Calculated properties

Task: estimate the BEEF-vdW on rescaled rev-vdW-DF2 geometries result for substitutional H on one Si site 1.4 Å below the Si-terminated NiSi2(111) surface (H sits at the side of the vacancy, whose formation is included) (remark: the same calculation in rev-vdW-DF2 missed its lab check on pure metals).
Answer: substitution energy (H taken from gaseous ½ H2, Si returned to solid Si) 1.57 eV and segregation energy (from the like site 4.6 Å deep, negative if this site is favored) 0.40 eV

Q: What does RPBE on rescaled rev-vdW-DF2 geometries give for C in place of one Ti atom in the top plane of the Si/Ti-terminated C54-TiSi2(131) surface (a < b < c setting, C relaxes off-site) (remark: the same calculation in rev-vdW-DF2 missed its lab check on pure metals; metastable, as the impurity lies lower away from the site)?
A: The substitution energy (C taken from gaseous CH4 minus 2 H2, Ti returned to solid Ti) is 4.40 eV and the segregation energy (from the like site 4.6 Å deep, negative if this site is favored) is -2.08 eV.

Task: estimate the r2SCAN+rVV10 on rescaled rev-vdW-DF2 geometries result for the (110) face of copper with one arsenic atom incorporated substitutionally in its first atomic layer (remark: the same calculation in rev-vdW-DF2 missed its lab check on pure metals).
Answer: substitution energy (As taken from gaseous AsH3 minus 3/2 H2, Cu returned to solid Cu) -1.89 eV and segregation energy (from the like site 3.7 Å deep, negative if this site is favored) -1.58 eV

Task: estimate the RPBE on rescaled rev-vdW-DF2 geometries result for a single As_Si defect in the first atomic layer of Co/Si-terminated CoSi(100) (remark: the same calculation in rev-vdW-DF2 missed its lab check on pure metals; the clean slab may be magnetic).
Answer: substitution energy (As taken from gaseous AsH3 minus 3/2 H2, Si returned to solid Si) -0.44 eV

Task: estimate the r2SCAN result for Bi substituted at the Pd position in non-crystalline Pd78Cu6Si16 (mean value over the sites sampled) (remark: not checked against measurements; a learned potential made the glass).
Answer: substitution energy (against bulk Bi and bulk Pd) 0.59 eV

Task: estimate the RPBE on rescaled rev-vdW-DF2 geometries result for a single Si-for-Al substitution in the surface plane of RhAl(110) with mixed Al/Rh termination (remark: the same calculation in rev-vdW-DF2 missed its lab check on pure metals).
Answer: substitution energy (Si taken from solid Si, Al returned to solid Al) 0.27 eV and segregation energy (from the like site 4.3 Å deep, negative if this site is favored) -0.47 eV

Q: What does r2SCAN+rVV10 on rescaled rev-vdW-DF2 geometries give for substitutional Sb on one Si site 0.4 Å below the Si-terminated TaSi2(10-12) surface (remark: the same calculation in rev-vdW-DF2 missed its lab check on pure metals)?
A: The substitution energy (Sb taken from gaseous SbH3 minus 3/2 H2, Si returned to solid Si) is -2.10 eV and the segregation energy (from the like site 4.2 Å deep, negative if this site is favored) is -2.46 eV.

Task: estimate the BEEF-vdW on rescaled rev-vdW-DF2 geometries result for Sb substituting for one W atom at a depth of 5.1 Å in Si-terminated tetragonal WSi2(112) (remark: the same calculation in rev-vdW-DF2 missed its lab check on pure metals).
Answer: substitution energy (Sb taken from gaseous SbH3 minus 3/2 H2, W returned to solid W) 3.91 eV

Q: What does r2SCAN+rVV10 on rescaled rev-vdW-DF2 geometries give for substitutional H on one Al site 5.3 Å below the Al-terminated Al3Ta(110) surface (H sits at the side of the vacancy, whose formation is included) (remark: the same calculation in rev-vdW-DF2 missed its lab check on pure metals)?
A: The substitution energy (H taken from gaseous ½ H2, Al returned to solid Al) is 2.57 eV.

Q: What does RPBE on rescaled rev-vdW-DF2 geometries give for substitutional Ga on one Al site 5.8 Å below the Al-terminated RuAl(100) surface (remark: the same calculation in rev-vdW-DF2 missed its lab check on pure metals)?
A: The substitution energy (Ga taken from gaseous GaH3 minus 3/2 H2, Al returned to solid Al) is -0.39 eV.

Task: estimate the RPBE on rescaled rev-vdW-DF2 geometries result for S substituting for one Ta atom at a depth of 4.6 Å in Ta(110) (remark: the same calculation in rev-vdW-DF2 missed its lab check on pure metals).
Answer: substitution energy (S taken from gaseous H2S minus H2, Ta returned to solid Ta) 0.68 eV

Task: estimate the BEEF-vdW on rescaled rev-vdW-DF2 geometries result for P substituting for one Ru atom 0.8 Å beneath the stepped Ru(10-15) surface (remark: the same calculation in rev-vdW-DF2 missed its lab check on pure metals).
Answer: substitution energy (P taken from gaseous PH3 minus 3/2 H2, Ru returned to solid Ru) -1.36 eV and segregation energy (from the like site 3.9 Å deep, negative if this site is favored) -1.67 eV

Q: What does rev-vdW-DF2 give for As in place of one N atom 4.3 Å below the TiN(100) surface (remark: this method missed its lab check on pure metals; run without spin, though it may be magnetic)?
A: The substitution energy (As taken from gaseous AsH3 minus 3/2 H2, N returned to gaseous NH3 minus 3/2 H2) is 4.78 eV.

Task: estimate the BEEF-vdW on rescaled rev-vdW-DF2 geometries result for Ta substituting for one Mo atom at a depth of 3.0 Å in Mo(100) (remark: the same calculation in rev-vdW-DF2 missed its lab check on pure metals).
Answer: substitution energy (Ta taken from solid Ta, Mo returned to solid Mo) -0.53 eV and segregation energy (from the like site 4.6 Å deep, negative if this site is favored) -0.19 eV

Task: estimate the RPBE on rescaled rev-vdW-DF2 geometries result for Zn in place of one Si atom 0.6 Å below the Si-terminated hexagonal MoSi2(10-11) surface (remark: the same calculation in rev-vdW-DF2 missed its lab check on pure metals).
Answer: substitution energy (Zn taken from solid Zn, Si returned to solid Si) 0.37 eV and segregation energy (from the like site 4.5 Å deep, negative if this site is favored) -0.60 eV

Q: What does r2SCAN+rVV10 on rescaled rev-vdW-DF2 geometries give for W in place of one Si atom 4.5 Å below the Si-terminated CoSi2(111) surface (remark: the same calculation in rev-vdW-DF2 missed its lab check on pure metals; the thin clean slab is slightly more stable with its upper planes slid)?
A: The substitution energy (W taken from solid W, Si returned to solid Si) is 1.00 eV and the segregation energy (from the like site 6.1 Å deep, negative if this site is favored) is 0.02 eV.

Task: estimate the rev-vdW-DF2 result for I substituting for one Pd atom at a depth of 4.5 Å in Pd(111) (remark: this method missed its lab check on pure metals).
Answer: substitution energy (I taken from gaseous HI minus ½ H2, Pd returned to solid Pd) 0.22 eV

Task: estimate the BEEF-vdW on rescaled rev-vdW-DF2 geometries result for B in place of one Si atom 0.6 Å below the Ni-terminated δ-Ni2Si(100) surface (axes b < a < c) (remark: the same calculation in rev-vdW-DF2 missed its lab check on pure metals; the clean slab may be magnetic).
Answer: substitution energy (B taken from gaseous BH3 minus 3/2 H2, Si returned to solid Si) 0.65 eV

Q: What does RPBE on rescaled rev-vdW-DF2 geometries give for As substituting for one Ir atom at a depth of 2.2 Å in Ir(111) (remark: the same calculation in rev-vdW-DF2 missed its lab check on pure metals)?
A: The substitution energy (As taken from gaseous AsH3 minus 3/2 H2, Ir returned to solid Ir) is 0.85 eV and the segregation energy (from the like site 4.4 Å deep, negative if this site is favored) is -0.34 eV.

Task: estimate the r2SCAN result for Rh on Ti's site in amorphous Ti38B25N37 (mean over sites) (remark: not checked against measurements; a learned potential made the glass).
Answer: substitution energy (against bulk Rh and bulk Ti) 2.45 eV

Task: estimate the RPBE on rescaled rev-vdW-DF2 geometries result for Al/Ir-terminated IrAl(110) with one Ir atom 0.3 Å below the surface replaced by Sb (Sb displaced from the lattice site after relaxation) (remark: the same calculation in rev-vdW-DF2 missed its lab check on pure metals).
Answer: substitution energy (Sb taken from gaseous SbH3 minus 3/2 H2, Ir returned to solid Ir) -0.22 eV and segregation energy (from the like site 4.4 Å deep, negative if this site is favored) -3.85 eV

Q: What does rev-vdW-DF2 give for bromine incorporated substitutionally at one lattice site 4.0 Å into ferromagnetic nickel from its (111) surface (remark: this method missed its lab check on pure metals)?
A: The substitution energy (Br taken from gaseous HBr minus ½ H2, Ni returned to ferromagnetic solid Ni) is 2.66 eV.

Q: What does r2SCAN+rVV10 on rescaled rev-vdW-DF2 geometries give for Ag in place of one Al atom in the top plane of the Al(111) surface (remark: the same calculation in rev-vdW-DF2 missed its lab check on pure metals)?
A: The substitution energy (Ag taken from solid Ag, Al returned to solid Al) is -0.01 eV and the segregation energy (from the like site 4.7 Å deep, negative if this site is favored) is -0.32 eV.

Q: What does rev-vdW-DF2 give for one Ni atom filling a single Nb vacancy 3.3 Å beneath the Si-terminated (10-12) facet of NbSi2 (remark: this method missed its lab check on pure metals)?
A: The substitution energy (Ni taken from ferromagnetic solid Ni, Nb returned to solid Nb) is 1.77 eV and the segregation energy (from the like site 4.1 Å deep, negative if this site is favored) is -0.59 eV.